Within LAK on r²SCAN geometries, a Zn atom (bonded to 4 O; to 5 O without the defect; 2.13 Å from the defect) at an O vacancy (charge +2; the missing O was bonded to 1 In, 1 Ga and 1 Zn; nearest metals Ga at 2.0 Å, Zn at 2.1 Å, In at 2.3 Å, Ga at 2.6 Å and Ga at 3.3 Å) in InGaZnO₄ in a low-density amorphous state at 5.53 g/cm³ (remark: such values missed their lab check; a learned potential made the glass; includes a lasting rearrangement of the glass) is found to have a ⁶⁷Zn quadrupolar coupling constant C_Q of 18.2 MHz.